{"formula": "YRu2Hg3", "sg": "P6/mmm", "case": "on the lattice of YRu2Zn3", "xc": "r2SCAN", "bulk modulus B_0 [GPa]": 337}
{"formula": "Mg4PdPt2", "sg": "R-3m", "xc": "HSE06", "bulk modulus B_0 [GPa]": 92}
{"formula": "Ba2CdSeO6", "sg": "Fm-3m", "xc": "PET-OMat-S (machine-learned potential)", "bulk modulus B_0 [GPa]": 111}
{"formula": "ordered Hg0.5Zn0.5S0.5Se0.5", "sg": "R3m", "xc": "PET-OMAD-S (machine-learned potential)", "bulk modulus B_0 [GPa]": 59}